## Ba2SrV6O15 (space group C2)
PBE+U results
net spin moment: 0.0 μ_B/atom

## CoNi$_2$Cu (space group R3m), under uniaxial strain of -2.4% in the [11-20] direction
DFT-PBE results
net spin moment: 0.7 μ_B/atom